Computed values

At the r2SCAN+U+rVV10 level, CuOsCl6 [C2/m] shows a net spin moment of 0.00 μ_B/atom.